| Formula | Symmetry | Case | Method | Remark | Activation energy of diffusion at a fixed vacancy concentration [eV] |
|---|---|---|---|---|---|
| RuSi | Pm-3m | Zn migration by the vacancy mechanism, on Ru's site, paired with a vacancy of Ru | r²SCAN | this method missed its lab check; an upper bound | 3.58 |
| N1 Zr1 | #225 | bismuth diffusing by the vacancy mechanism, on the N sublattice, in a pair with one N vacancy | PBEsol on r²SCAN geometries | the same calculation in r2SCAN missed its lab check | 2.91 |
| ZrB2 | P6/mmm | Pd migration by the vacancy mechanism, on Zr's site, paired with a vacancy of Zr | RPBE on r²SCAN geometries | the same calculation in r2SCAN missed its lab check; may not be converged with the cell's size | 4.10 |
| Ru2Al3 | I4/mmm | Fe migration by the vacancy mechanism, on Al's site, paired with a vacancy of Al | PBEsol on r²SCAN geometries | the same calculation in r2SCAN missed its lab check; an upper bound | 0.69 |
| W2C | P-31m | Sc migration by the vacancy mechanism, on W's site, paired with a vacancy of W | r²SCAN | this method missed its lab check | 3.11 |
| Al1 Rh1 | #221 | palladium diffusing by the vacancy mechanism, on the Al sublattice, in a pair with one Al vacancy | RPBE on r²SCAN geometries | the same calculation in r2SCAN missed its lab check; may not be converged with the cell's size; an upper bound | 2.97 |
| Ni2Al3 | P-3m1 | K migration by the vacancy mechanism, on Al's site, paired with a vacancy of Al | r²SCAN | this method missed its lab check; an upper bound | 0.04 |
| Ni2 Si1 | #62 | rhodium diffusing by the vacancy mechanism, at a Ni lattice site with a paired Ni vacancy, cell axes ordered b < a < c | PBEsol on r²SCAN geometries | the same calculation in r2SCAN missed its lab check | 1.19 |
| Hf1 N1 | #225 | cadmium diffusing by the vacancy mechanism, on the Hf sublattice, in a pair with one Hf vacancy | PBEsol on r²SCAN geometries | the same calculation in r2SCAN missed its lab check | 4.33 |
| N1 Nb1 | #187 | potassium diffusing by the vacancy mechanism, on the Nb sublattice, in a pair with one Nb vacancy | PBEsol on r²SCAN geometries | the same calculation in r2SCAN missed its lab check; a structure wasn't relaxed in its final electronic state | 2.36 |
| Si2 Ta1 | #180 | iron diffusing by the vacancy mechanism, on the Ta sublattice, in a pair with one Ta vacancy | r²SCAN | this method missed its lab check; an upper bound; a lower path may be missing | 5.37 |
| Al1 C1 Ti2 | #194 | zinc diffusing by the vacancy mechanism, on the Al sublattice, in a pair with one Al vacancy | PBEsol on r²SCAN geometries | the same calculation in r2SCAN missed its lab check | 0.80 |
| TiSi2 | Cmcm | Pt migration by the vacancy mechanism, on Ti's site, paired with a vacancy of Ti, axes a < c < b | r²SCAN | this method missed its lab check | 3.77 |